Within hybrid DFT (HSE06), a C dangling bond (backed by three C, a C on a Si site of the top layer) with Sb in place of the C near the interface of SiO2 on the polar faces of 4H-SiC (model 4) (1.1 Å into the 4H-SiC from interface 1, the Si face, (0001), of 4H-SiC against SiO2) (remark: one site in one model) is found to have a net spin moment, q = +1 of 1 Bohr magnetons, a minimum bond length at the Sb atom (Sb–C bond), charge state +1 of 2.093 Å, a q_IAO(Sb), charge state +1 of 1.24 e and a highest Hirshfeld atomic spin density, on Sb, q = +1 of 0.50 Bohr magnetons.

Within hybrid DFT (HSE06), N on Si's site with added H near the interface of nitrided SiO2 on Si(001) (d_int = 2.6 Å (in Si, from interface #1)) (remark: one site in one model; the passivant doesn't stay bonded at the defect) is found to have a net spin moment, q = 0 of 0.00 Bohr magnetons.